First-principles data

Compound; Symmetry; Case; Method; Calculated band gap [eV]
MgGeSn2O6; R3; -; PBE+U; 1.89
ordered MgSe0.8Te0.2; I-4m2; -; HSE06; 2.78
Hf2ZrS6; P-3m1; strained +3% in shear between [11-20] and [1-100]; HSE06@PBE; 1.63
ordered Pb2ZnSe0.5Te2.5; Pm; -1.6% biaxial strain parallel to (010); HSE06@PBE; 0.95